Calculated properties

Compound  Space group  Case  Functional  Remark  Result  observed
Ni₂Ge  P6₃/mmc, #194  -2% biaxial strain in the (0001) plane  LDA  -  density of states within about 0.2 eV of the Fermi energy 0.568 states/eV per atom; E_strained − E_unstrained 14.47 meV/atom; average in-plane stress (tensile positive) -10.30 GPa  -
BaAl2As2  R-3m  on the lattice of BaGa2As2  PBEsol  -  density of states within about 0.2 eV of the Fermi energy 0.107 states/eV per atom  -
AlSrSi  P4/nmm, #129  on the lattice of CaAlSi  r2SCAN  -  density of states within about 0.2 eV of the Fermi energy 0.654 states/eV per atom; polarization-averaged intraband plasma energy 4.128 eV; in-plane Drude plasma frequency 4.564 eV; Drude ħω_p (c-axis component) 3.074 eV; product of resistivity and electron mean free path, averaged over directions 13.87 10⁻¹⁶ Ω m²; bulk resistivity × MFP, basal plane 11.69 10⁻¹⁶ Ω m²  -
Zn₂MgLa  Amm2, #38  -  PBEsol  -  density of states within about 0.2 eV of the Fermi energy 0.546 states/eV per atom; average Fermi velocity 3.752 10⁵ m/s; modulus of rigidity (Hill average) 15.06 GPa; E_Hill 40.50 GPa; polarization-averaged intraband plasma energy 3.269 eV; product of resistivity and electron mean free path, averaged over directions 21.13 10⁻¹⁶ Ω m²  -
Ga₂Pd₄ZrSc  P6̄m2, #187  -  LDA  -  density of states within about 0.2 eV of the Fermi energy 0.642 states/eV per atom  -
Zn₄AuZr  P6/mmm, #191  -  OFR2  -  density of states within about 0.2 eV of the Fermi energy 0.396 states/eV per atom  -
Co₂Si  P6̄2m, #189  -  PBEsol  -  density of states within about 0.2 eV of the Fermi energy 0.897 states/eV per atom; spin polarization near the Fermi level -47.73 %; max. atomic spin moment ms 1.075 μB  -
FeCo2NiN  P4/mmm  -  TM  -  density of states within about 0.2 eV of the Fermi energy 0.690 states/eV per atom; spin polarization near the Fermi level -62.02 %; max. atomic spin moment ms 2.591 μB  -
Al₂SnFe₃  P4/mmm, #123  -  PBEsol+SOC  -  density of states within about 0.2 eV of the Fermi energy 0.917 states/eV per atom; max. atomic spin moment ms 0.738 μB; largest single-atom μ_orb (magnitude) 0.050 μB  -
SnPdBaSi₂  I4mm, #107  +4.5% shear strain between [001] and [110]  HSE06  -  density of states within about 0.2 eV of the Fermi energy 0.305 states/eV per atom; E_strained − E_unstrained 6.756 meV/atom; tangential stress 2.112 GPa  -
beta-ZrSi  Cmcm, #63  -  HISS  -  density of states within about 0.2 eV of the Fermi energy 0.202 states/eV per atom  -
Cu₃Si₂  R3̄m, #166  +2.25% shear strain between [0001] and [1-100]  vdW-DF2  -  density of states within about 0.2 eV of the Fermi energy 0.313 states/eV per atom; E_strained − E_unstrained 0.858 meV/atom; tangential stress 0.895 GPa  -
Cd₂Cs  Imma, #74  -  r2SCAN  -  density of states within about 0.2 eV of the Fermi energy 0.691 states/eV per atom  -
Cd₅Se₄Te  I4/mmm, #139  -  PBEsol  -  density of states within about 0.2 eV of the Fermi energy 0.272 states/eV per atom; modulus of rigidity (Hill average) 29.46 GPa; E_Hill 77.06 GPa; c11 104.3 GPa; c12 57.40 GPa; c13 41.52 GPa  -
TiLi2  P6/mmm  on the lattice of TiAg2  HSE06  -  density of states within about 0.2 eV of the Fermi energy 0.512 states/eV per atom; average Fermi velocity 3.626 10⁵ m/s  -
Ru₂LiSi  Fm3̄m, #225  on the lattice of LiCo2Si  PBEsol  -  density of states within about 0.2 eV of the Fermi energy 0.727 states/eV per atom; average Fermi velocity 6.580 10⁵ m/s  -
Ti4ZnInN2  P-6m2  -2% uniaxial strain along [1-100]  AM05  -  density of states within about 0.2 eV of the Fermi energy 0.482 states/eV per atom  -
ZrAs  P6₃/mmc, #194  started as NiAs type  WC  -  density of states within about 0.2 eV of the Fermi energy 0.607 states/eV per atom; average Fermi velocity 4.213 10⁵ m/s  -
MnPt  R3̄m, #166  -  r2SCAN  not the ground state; doubtful  density of states within about 0.2 eV of the Fermi energy 1.241 states/eV per atom; average Fermi velocity 3.383 10⁵ m/s  -
ZnIr₂Ti  P4/mmm, #123  -  PBEsol  -  density of states within about 0.2 eV of the Fermi energy 0.137 states/eV per atom; modulus of rigidity (Hill average) 96.06 GPa; E_Hill 255.4 GPa; c11 354.2 GPa; c12 173.4 GPa; c13 222.1 GPa  -
D03 AlFe₃  -  -  AM05  -  density of states within about 0.2 eV of the Fermi energy 0.881 states/eV per atom; average Fermi velocity 2.441 10⁵ m/s; spin polarization near the Fermi level -38.32 %; max. atomic spin moment ms 2.352 μB  ordered moment = 2.14 μB (D03, for Fe, the other Fe site, not Fe1)
TiRhAl2  P4/mmm  on the lattice of TiAgAl2  OFR2  -  density of states within about 0.2 eV of the Fermi energy 0.658 states/eV per atom; average Fermi velocity 3.689 10⁵ m/s  -
CuZrHf₂N  P4/mmm, #123  on the lattice of Hf2ZrAgN  r2SCAN-L  -  density of states within about 0.2 eV of the Fermi energy 0.467 states/eV per atom  -
BiAgSr  P6̄m2, #187  -  rMS-RPBEl  -  density of states within about 0.2 eV of the Fermi energy 0.216 states/eV per atom; average Fermi velocity 3.940 10⁵ m/s  -